Simulation summary

crystal & space group & system & method & remark & result \\
\hline
Sc₂CaO₄ & Pnma & (001) facet & r²SCAN & on (001), O next to Ca and Sc, H to O & E_ads(dissociated H₂O, adjacent fragments, this run's functional) -1.12 eV \\
stannite CdCu₂GeTe₄ & - & - & r²SCAN & without spin-orbit coupling & computed band gap Eg 0.2 eV \\
Mo₂ZnO₄ & Fd3̄m & neutral zinc monovacancy (V_{Zn}), zinc chemical potential at its upper limit & r2SCAN+U & - & ΔEf 3.3 eV \\
W15Mo16Pd & F-43m & - & r²SCAN & - & cell volume per atom 16 A^3/atom \\
thoreaulite (Ta₂SnO₆) & - & - & HSE & - & computed Eg (direct) 3.09 eV \\
zinc-blende BP & - & nitrogen substituting for phosphorus (N_{P}) & the study of a defect (r2SCAN, against HSE06's band edges) & - & E_f(defect) at EF = (EV + EC)/2 for the most favorable chemical potentials 3.09 eV \\
Ga₈FeEr₂ & P4/mmm & (112) facet & r²SCAN & - & vacuum work function 4.0 eV \\
Zn₇Mo & Fm3̄m & boron interstitial defect (Bᵢ) & r²SCAN & - & volume change on inserting one B atom 11.2 Å³; net cell magnetic moment change ΔM for one added B atom 0.00 μ_B \\
ZnCdMg₂Te₄ & I4̄2m & - & r2SCAN+rVV10 & - & calculated density 4.71 g/cc; energy relative to competing phases 9 meV per atom; atomization energy per atom 2.84 eV atom⁻¹ \\
CdGeO3 ilmenite & R-3 & (0001) surface & HSE06, as a correction to r2SCAN & - & HSE06 electron affinity 3.07 eV; HSE06 ionisation potential (IP) for the lowest-energy facet 6.45 eV \\
Ga₂Ta₄C & Pbam & (041) facet & r²SCAN & - & surface energy σ 2.6 J/m2 \\
Th5C4F & C2/m & - & r²SCAN & - & formation enthalpy -0.9 eV atom⁻¹ \\
Ca3Rh2Bi3 & Cmcm & - & r²SCAN & - & compression modulus 62 GPa \\
Y5ScN6 & C2/m & - & HSE & - & formation enthalpy -1.8 eV atom⁻¹ \\
SnZr₂Y & Cmcm & - & r²SCAN & - & formation enthalpy -0.3 eV atom⁻¹ \\
Ti₃MgSr₂O₉ & P4/mmm & (001) facet, atoms: as cut, against: GaAs & HSE06, as a correction to r2SCAN+rVV10 & - & HSE06 ionisation potential (IP) 5.23 eV; HSE06 electron affinity 1.85 eV \\